Computed values

Calculations on the band of the Si-H stretch of SiH bonded to three Si (4 modes per cell) at the reacting site after the step Si-H* + MoCl5 → Si-MoCl4* + HCl on Si(100)-(2×1), with one H on each dimer atom (1.2 nm² cell) with rev-vdW-DF2 (remark: not checked against measurements; the product may have lower forms) yield an IR intensity per cell with the field normal to the surface of 14 km/mol.